With r2SCAN+rVV10, we obtain for one Cs atom on free-standing monolayer 1H-WS2 with O in place of one S of the upper face (at the transition state for passing through) a nearest-neighbour Cs–S distance of 2.73 Å and a sheet deformation energy of 10.24 eV.